Simulation summary

amorphous InGaZnO4 (cooled at 270 K/ps), O atom (neighbours Zn at 1.89 Å (which has 4 O), Zn at 1.95 Å (5 O), In at 2.02 Å (5 O); 3.09 Å from the defect) at an O vacancy (charge +2; the missing O was bonded to 1 In, 1 Ga and 2 Zn; nearest metals In at 2.4 Å, Zn at 2.4 Å, Ga at 2.6 Å, Zn at 3.0 Å and Zn at 3.2 Å) | HSE06 ΔSCF on r2SCAN geometries (remark: not checked against measurements; a learned potential made the glass; without the cell's charged background, about 0.2 eV higher per unit of positive charge) | core-level O 1s binding-energy shift (relative to its element's mean in the defect-free film): -1.00 eV
hydrogen-terminated silicon (110) with one Si-H bond per top-layer atom, etch step (*Si)(*SiH)SiH2 + H(g) → (*SiH)SiH3 + *Si• (H• breaking the Si-Si back bond; once the site has reacted with 1 H2), A_cell = 1.25 nm² | HSE06-D3(BJ)//r2SCAN+rVV10 (remark: its k-points omit Γ, so the gap may be too wide) | calculated gap of the thin slab with its surface states (before the step): 2.51 eV | highest occupied level of the slab (before the step, relative to vacuum): -5.56 eV | lowest unoccupied level of the slab (before the step, relative to vacuum): -3.05 eV | calculated gap of the thin slab with its surface states (with the products adsorbed): 1.51 eV